{"formula": "O-vacancy defect near the HfO2(100) (orthorhombic)/SiO2 (amorphous) interface", "case": "a-SiO2 side, 4.4 Å from interface 1, site with 2 Si nearest neighbors", "xc": "DFT (r2SCAN)", "remark": "one site in one model; not converged with the cell's size; the same calculation in HSE06 missed its lab check", "ε(+2/0) − E_VBM (orthorhombic HfO2) [eV]": 3.44}